When C14 Ru₂Sc (r2SCAN structure) is calculated with r2SCAN meta-GGA, the vF (Fermi-surface average) is 3.44 ×10⁵ m/s. When Ga₂LaPd₂ (P4/nmm) (r2SCAN structure) is calculated with LAK (remark: a lower, magnetic state may exist), the vF (Fermi-surface average) is 5.24 ×10⁵ m/s. When Ag₁₆Ca₆N (Im-3m) (r2SCAN structure) is calculated with r2SCAN + spin-orbit coupling, the vF (Fermi-surface average) is 5.52 ×10⁵ m/s. When PdYZn (P-62m) (r2SCAN structure) is calculated with r2SCAN meta-GGA, the vF (Fermi-surface average) is 4.25 ×10⁵ m/s. We ran r2SCAN meta-GGA on C15 Be₂Cu (r2SCAN structure) and found that its vF (Fermi-surface average) is 9.41 ×10⁵ m/s. When La3Pt2 (R-3) (r2SCAN structure) is calculated with LAK, the vF (Fermi-surface average) is 2.58 ×10⁵ m/s. We ran HSE06 hybrid DFT on Ni3CdN (Pm-3m) (r2SCAN structure) and found that its vF (Fermi-surface average) is 5.63 ×10⁵ m/s. We ran HSE06 hybrid DFT on CaZn₁₁ (I4₁/amd) (r2SCAN structure) and found that its vF (Fermi-surface average) is 9.44 ×10⁵ m/s. When Au₄Ca₃ (R-3) (r2SCAN structure) is calculated with r2SCAN + spin-orbit coupling, the vF (Fermi-surface average) is 4.92 ×10⁵ m/s. When A15 Nb₃Rh (r2SCAN structure) is calculated with r2SCAN + spin-orbit coupling, the vF (Fermi-surface average) is 4.35 ×10⁵ m/s. We ran DFT (PBEsol) on Ni2Ge (Pnma) (r2SCAN structure, axes b < a < c) and found that its vF (Fermi-surface average) is 4.10 ×10⁵ m/s. We ran r2SCAN meta-GGA on C₃Lu₂Mo₂ (C2/m) (r2SCAN structure, axes b < c < a) and found that its vF (Fermi-surface average) is 4.16 ×10⁵ m/s. We ran r2SCAN meta-GGA on AlPtY (Pnma) (r2SCAN structure, axes b < a < c) and found that its vF (Fermi-surface average) is 4.93 ×10⁵ m/s. We ran LAK on PRe₂ (Pnma) (r2SCAN structure, axes b < a < c) and found that its vF (Fermi-surface average) is 5.20 ×10⁵ m/s. When LuNi2B2C (I4/mmm) (r2SCAN structure) is calculated with r2SCAN meta-GGA, the vF (Fermi-surface average) is 4.54 ×10⁵ m/s. We ran HSE06 hybrid DFT on B₃C₂Y₂ (Cmmm) (r2SCAN structure, axes a < c < b) and found that its vF (Fermi-surface average) is 6.88 ×10⁵ m/s.